r2SCAN predicts that Ti4ZnC3 (P63/mmc) has a net spin moment of 0.00 μB/atom. r²SCAN+U predicts that MnLaSbO6 (P312) has a net spin moment of 0.00 μB/atom. LAK gives FeTe2 (iron ditelluride) (Pnnm) a net spin moment of 0.00 μB/atom. r2SCAN predicts that TlPd3Na2 (R-3m) has a net spin moment of 0.00 μB/atom. r²SCAN+rVV10 predicts that ScBiO4 (Cmmm) has a net spin moment of 0.00 μB/atom. r²SCAN+rVV10 predicts that MgSb2Se4 (C2/m) has a net spin moment of 0.00 μB/atom. HSEsol gives Al7In24SbP32 (P-43m) a net spin moment of 0.00 μB/atom. HSE06+D3 predicts that CuCd2AlS4 (Pmn21) has a net spin moment of 0.00 μB/atom. r²SCAN+rVV10 gives GaScLa (P4/nmm) a net spin moment of 0.33 μB/atom. HSE06+D3 gives BiDyTe3 (R3m) (remark: 4f moments left out) a net spin moment of 0.00 μB/atom. r2SCAN gives Pt4Ac2Ge (P21/m) a net spin moment of 0.00 μB/atom. r2SCAN predicts that LaVO4 (lanthanum orthovanadate) (I41/a) has a net spin moment of 0.00 μB/atom.